Simulation summary

Q: What does PBE give for InBr₃ [C2/m, #12]?
A: The calculated E_g^dir is 2.69 eV.